DFT results

Calculations on monoclinic Sn7Se6Te [C2/m] (constrained to the Ge7Se6Te lattice) with mTASK yield a density of states N(E) averaged over approximately E_F ± 0.4 eV of 0.073 states/eV per atom.